Computed values

HSE06 run on SrTa2SO5 (space group Cm) (remark: doubtful: the cell and its end members may not have kept one structure) finished: energy of mixing from SrTa2O6 and SrTa2S6 in the P-31m structure = 12.45 meV/atom
optB86b-vdW run on Zr3Cu (space group P4/mmm) finished: formation energy = -0.10 eV/atom
vdW-DF3-opt2 run on Ca2MgSe3 (space group P-3m1) finished: elastic constant C13 = 34.36 GPa, elastic constant C33 = 97.92 GPa, elastic constant C44 = 40.05 GPa, Poisson's ratio (Hill average) = 0.236, longitudinal speed of sound in a polycrystal = 5.082 km/s, transverse speed of sound in a polycrystal = 2.987 km/s
PBEsol run on Mg4SSe3 (space group Pm-3m), -1.6% uniaxial strain along [110] finished: energy relative to the unstrained cell = 1.863 meV/atom, uniaxial stress, positive in tension = -1.892 GPa
PBEsol run on MgCu3 (space group I4/mmm) finished: volume = 12.8 Å³/atom
EAM (force field) run on PtCu4 (space group I4/m) finished: volume = 11.7 Å³/atom
LDA run on ZrPt4Sn (space group F-43m), lattice parameters set to ZrNi4Sn values finished: density of states within about 0.2 eV of the Fermi level = 0.301 states/eV per atom
r2SCAN run on Pb2HfSnO6 (space group R3) (remark: doubtful: two programs disagree under PBEsol) finished: mean electron effective mass = 0.85 m_e
r2SCAN run on CaRuZn2 (space group P4/mmm) finished: density of states within about 0.2 eV of the Fermi level = 0.484 states/eV per atom, mean Fermi velocity = 3.001 10⁵ m/s, Drude plasma energy (mean over directions) = 2.966 eV, Drude plasma energy (in the basal plane) = 2.912 eV, Drude plasma energy (along c) = 3.071 eV, resistivity times mean free path, ρλ (mean over directions) = 22.21 10⁻¹⁶ Ω m²
r2SCAN run on CaCu2Au3 (space group P6/mmm), lattice parameters set to CaCu2Zn3 values finished: calculated band gap = 0.00 eV
M08-HX run on CdHgZnS3 (space group P3m1) finished: calculated band gap = 3.83 eV
r²SCAN+D3(BJ)-ATM run on K5LiO2Po (space group P4/mmm) finished: hole mass (harmonic mean over directions) = 2.202 m_e
r2SCAN run on KTlGeCl6 (space group F-43m) finished: volume = 26.2 Å³/atom
HSE06 run on LaPt2Au (space group C2/m) finished: calculated band gap = 0.00 eV
SevenNet-0+D3(BJ) (machine-learned potential) run on ZnSnSb2 (space group I-42d), -0.75% biaxial strain in the (110) plane finished: energy relative to the unstrained cell = 0.468 meV/atom, mean in-plane stress, positive in tension = -0.318 GPa
HSE06 run on CMo2 (space group P-3m1) finished: volume = 12.2 Å³/atom
r2SCAN run on Hf2Ni (space group I4/mcm) finished: density of states within about 0.2 eV of the Fermi level = 0.863 states/eV per atom
AM05 run on CaIrSn (space group P4/nmm), at 6 GPa finished: density of states within about 0.2 eV of the Fermi level = 0.462 states/eV per atom
PBEsol+D3 run on Na2SbO3F (space group I4mm) finished: lowest optical phonon at the zone centre (negative if imaginary) = 41.74 cm⁻¹
HSE06+BSE run on HfSiGe2O8 (space group P2/m) finished: refractive index at 589 nm with excitons = 2.010
HSE06 run on AlB2N3 (space group P3m1), (11-20) biaxial strain, ε = +2% finished: calculated band gap = 4.30 eV
HSE06 run on Ta3NbNi4Ga4 (space group P-43m) finished: formation energy = -0.40 eV/atom
PBEsol run on TiSi2C3 (space group P6_3mc) finished: formation energy = -0.14 eV/atom
TASK run on Li6OTe2 (space group P-3m1) finished: hole mass (harmonic mean over directions) = 0.507 m_e
WC run on TaNbMn (space group Ima2) finished: density of states within about 0.4 eV of the Fermi level = 1.159 states/eV per atom
PBEsol+D3(BJ) run on Ge3Si2C (space group I-4m2), under biaxial strain of +1% in the (001) plane, other dimensions fixed finished: density of states within about 0.2 eV of the Fermi level = 0.049 states/eV per atom
r2SCAN run on Pd3Cd2 (space group I4/mmm) (remark: without LO-TO splitting) finished: highest zone-center phonon frequency = 185 cm-1
rev-vdW-DF2 run on ZrInZn2 (space group I-4m2) finished: volume = 19.0 Å³/atom
PBEsol run on MgAgAlTe3 (space group Cm) finished: mean electron effective mass = 0.14 m_e
PBEsol run on ZrNbGe2Sb2 (space group P4mm), -2% biaxial strain in the (001) plane finished: lowest optical phonon at the zone centre (negative if imaginary) = 109.8 cm⁻¹
r2SCAN run on CuNb2S6 (space group P-1) finished: volume = 21.9 Å³/atom
r2SCAN run on Cs2Cd2F4BrCl (space group I4mm), lattice parameters set to Rb2Cd2F4BrCl values (remark: without LO-TO splitting) finished: highest zone-center phonon frequency = 450 cm-1